First-principles data

Formula, Symmetry, System, Theory, Remark, Result
α-Al2O3, R-3c, "C on Al's site next to Y on Al's site, in its lowest form at each charge", DD-r2SCAN, not checked against measurements, "minimum principal component of the elastic dipole tensor, charge state +1, Fermi level at the valence band maximum (positive for expansion) 16.8 eV; middle eigenvalue of the elastic dipole tensor, charge state +1, EF at the valence band maximum (positive for lattice expansion) 23.8 eV; maximum eigenvalue of the elastic dipole tensor Pij for q = +1 and EF = E_VBM (positive = expansive) 35.9 eV"
beta-SiC, -, "substitutional B on the Si site paired with a Si vacancy, ground-state structure at each charge state q", r2SCAN, the spin is unsure; not checked against measurements, "minimum principal component of the elastic dipole tensor, charge state -1, Fermi level at the valence band maximum (positive for expansion) -6.1 eV; middle eigenvalue of the elastic dipole tensor, charge state -1, EF at the valence band maximum (positive for lattice expansion) -3.8 eV; maximum eigenvalue of the elastic dipole tensor Pij for q = -1 and EF = E_VBM (positive = expansive) -3.6 eV"